Simulation summary

ωB97M-V//r2SCAN+rVV10 run on H-passivated GaN(0001), except at the reaction site, reaction InCH3(g) + NH2* → NH(InH(CH3))* (insertion in a surface bond) at a surface Ga atom, three-quarters of the surface atoms H-terminated, an adjacent Ga among them, A = 1.05 nm² per cell (remark: not checked against measurements; the surface rearranged as it relaxed) finished: E_ads of the unreacted molecule (negative = bound) = -2.66 eV, reaction energy ΔE, separated reactants → product = -1.36 eV
RPBE on rescaled PBEsol geometries run on cubic platinum (Pt) (#225), freestanding (111) thin film (t = 1.36 nm), 6 ML, T = 300 K, I ∥ [10-1] (remark: not checked against measurements) finished: ballistic electrical conductance per unit width with a rigid -0.2 eV shift of the Fermi level = 33.4 G₀/nm, ballistic electrical conductance per unit width with a rigid -0.1 eV shift of the Fermi level = 33.6 G₀/nm, ballistic electrical conductance per unit width with a rigid +0.1 eV shift of the Fermi level = 27.3 G₀/nm, ballistic electrical conductance per unit width with a rigid +0.2 eV shift of the Fermi level = 22.4 G₀/nm
detailed balance with unit sticking on rev-vdW-DF2 run on PF3 on the Al/Ir-terminated (110) surface of IrAl (remark: this method missed its lab check on binding energies) finished: log10 k_des (s⁻¹) at 200 °C = -3.3, log10 k_des (s⁻¹) at 300 °C = 0.1, log10 k_des (s⁻¹) at 400 °C = 2.5
rev-vdW-DF2//r2SCAN+rVV10 run on Mo(NtBu)2(NMe2)2 adsorbed on Si(100)-(2×1), with one Cl on each dimer atom, adsorbed without dissociation, 0.42/nm² (remark: not checked against measurements; the gap nearly closes, so it's sensitive to the cell and method) finished: ΔE_ads (negative means binding) = -0.53 eV
optB88-vdW//rev-vdW-DF2 run on atomic F adlayer on Si-terminated TaSi2(10-12), periodic surface cell of 1.53 square nanometres (remark: not checked against measurements; the surface itself rearranges; may be far too high, as forms that rebuild the surface were set aside) finished: ΔE_f per adsorbate at 15.7 nm^-2 vs. F2(g), mean = -3.94 eV, ΔE_f per adsorbate at 19.6 nm^-2 vs. F2(g), mean = -3.89 eV
r2SCAN run on monoclinic HfO2 (P21/c), vacancy of Hf next to a vacancy of O, in its lowest form at each charge (remark: the supercell may bias an open shell's anisotropy; not checked against measurements) finished: lowest principal value of the force dipole tensor at defect charge q = -3, Fermi level at the top of the valence band (positive when it dilates the crystal) = 1.7 eV, elastic dipole P_mid (intermediate eigenvalue, positive for outward expansion of the crystal), charge -3, E_F = VBM = 4.9 eV, highest elastic dipole principal value for the defect with charge -3, Fermi level at the top of the valence band (expansion positive) = 16.6 eV
DD-PBE0 on HSE06 geometries run on sinoite (disilicon dinitride oxide), pair made of an interstitial H atom and an interstitial H atom, charge +1, spin 1/2, about C1 symmetry, nucleus: Si with 1 O at 1.61 Å and 3 N at 1.70 to 1.82 Å, 3.35 Å from the atom with the most spin (remark: this charge is never the stable one) finished: Voronoi spin population of the atom = 0.000 electrons
ωB97M-V//ωB97X-D3(BJ) run on gas-phase dissociative electron attachment e⁻ + InMe(vinyl) → In(vinyl)⁻ + CH3 (remark: not checked against measurements) finished: thermochemical onset at 0 K = 0.89 eV
ωB97M-V//r2SCAN+rVV10 run on pyridine adsorbed on amorphous SiO2 with 4.1 F per nm², adsorbed without dissociation, 0.69/nm² (remark: not checked against measurements; one small patch, and a learned potential made the glass; the surface is metastable, as it has a lower form) finished: ΔE_ads (negative means binding) = -0.68 eV
RPBE + dilute-defect thermodynamics run on monoclinic AuAl (#11), 0.2 at.% excess Au, monoclinic angle β = 92° (remark: the same calculation in r2SCAN missed its lab check on diffusion in compounds; a lower path may exist) finished: Q_eff for Au vacancy-mediated diffusion, ∥ b, 300 °C (E_f + E_m) = 1.91 eV, total effective activation energy Q_b for diffusion parallel to the b axis by the Al antisite/vacancy defect pair at 300 °C, sum of formation and migration terms = 3.46 eV, total effective activation energy Q_b for diffusion parallel to the b axis by the Au antisite/vacancy defect pair at 300 °C, sum of formation and migration terms = 0.53 eV, effective E_a of diffusion by the divacancy mechanism at 300 °C, b direction, sum of formation and migration energies = 1.50 eV, E_a^eff (Al_i, b axis, 300 °C), formation + migration = 2.35 eV
LAK on r2SCAN geometries run on amorphous In2O3, O atom (bonded to 4 In; 3.46 Å from the defect) at interstitial H (charge +1; as a hydroxyl; nearest metals In at 2.5 Å, In at 2.5 Å, In at 2.7 Å, In at 2.8 Å and In at 2.9 Å) (remark: such values missed their lab check; a learned potential made the glass) finished: ¹⁷O quadrupolar coupling constant C_Q = -3.13 MHz
PBEsol ΔSCF on r2SCAN+rVV10 geometries run on am-Al2O3 with a surface OH concentration of 7.2 per nm², Br atom (bonded to Hf; one of 3 alike) of intact adsorbed HfBr4, 0.90 nm⁻² coverage (remark: its lab check passed, but had no case like this; one small patch, and a learned potential made the glass; the surface is metastable, as it has a lower form; a bond of the surface opens) finished: Br 3d5/2 binding energy (referenced to the vacuum level of the adsorbate-free surface, calibrated to one measured line) = 73.23 eV
r2SCAN+rVV10//rev-vdW-DF2 run on Ru(cyclo[C(CHCH3)CHCHCHCHCH]) adsorbed on Ru(0001) (remark: the same calculation in rev-vdW-DF2 missed its lab check) finished: E_form (ref. Ru(s), CH4(g), H2(g)) = 7.37 eV
HSE06-D3(BJ)//r2SCAN+rVV10 run on unpassivated NiO(100) surface, reaction Ni* + TiF4(g) → [1 Ti in Ni's place, with 2 F adsorbed]* + NiF2(g) at a top Ni atom (originally bonded to 5 O), in-plane supercell area: 1.38 nm2 (remark: not checked against measurements) finished: reaction energy of the conversion = 1.54 eV
LAK with a full core hole on r2SCAN geometries run on amorphous oxide of In and Ga in the atomic ratio 3:1, O atom (neighbours In at 2.07 Å (which has 5 O), In at 2.10 Å (5 O), In at 2.43 Å (6 O), In at 2.43 Å (6 O)), defect-free quenched configuration #3, spectral broadening 1 eV, measured ZnO peak used as the energy calibration standard (remark: not checked against measurements; a learned potential made the glass) finished: O K-edge absorption intensity at the top of peak 1 of 3 (as a cross section) = 1.15 Mb, O K-edge XANES peak height (absolute cross section, 2nd of 3 peaks) = 0.60 Mb, O K-edge absorption cross section at the 3rd of 3 peaks = 0.37 Mb
HISS run on H interstitial in amorphous In-Ga-Zn-O (In:Ga:Zn = 2:3:1) (remark: a learned potential made the glass; not checked against measurements; some of its traps are shallow in r2SCAN, and may ionise in a larger cell) finished: standard deviation across samples of the thermodynamic (+1/-1) transition level, each charge state at its most stable site = 0.19 eV